Computed values

Compound; Space group; System; Functional; Remark; Result
La3CuSiSe7; P63; N replacing Se, Wyckoff 6c, x = 0.11, y = 0.58, z = 0.73, in the chemical potential limit that most favors the defect; r²SCAN+rVV10 with HSE06 band edges; further charges may be stable; "formation energy with Fermi level at valence band top (charge +1) 3.00 eV; formation energy with Fermi level at valence band top (charge 0) 2.93 eV; formation energy with Fermi level at valence band top (charge -1) 3.43 eV"
ordered Ba0.5Sr0.5ZnOSe; P3m1; H at an interstitial site, at the allowed chemical potentials that minimize its formation energy; r²SCAN with HSE06 band edges; -; "formation energy with Fermi level at valence band top (charge +1) -0.80 eV; formation energy with Fermi level at valence band top (charge -1) 4.12 eV"